First-principles data

clean TiN(100), reaction toluidine → C7H8N* + H* (by C-H scission, on the surface's metal atoms; toluidine = p-toluidine), simulation cell cross-section 1.16 nm² by r2SCAN+rVV10 -> Bader partial charge on the reacting Ti atom in the transition-state structure 1.84 e, Bader partial charge on the reacting C atom in the transition-state structure -0.23 e, Bader partial charge on the reacting H atom in the transition-state structure -0.28 e